| compound | space group | system | functional | result |
|---|---|---|---|---|
| SnV<sub>2</sub> (110) surface | I4/mmm | 9.1 Å film | LDA | work function 4.48 eV |
| Ca<sub>2</sub>RhZn<sub>3</sub> | - | (10-10)-oriented film, about 9 Å thick (on the ordered crystal's own axes) | HSE06 | theoretical energy band gap 0.00 eV |